Pb$_{3}$SiO$_{8}$ (R$\bar{3}$) by AM05 (remark: doubtful: it includes the strain energy of another functional's geometry) => heat of formation -1.10 eV per atom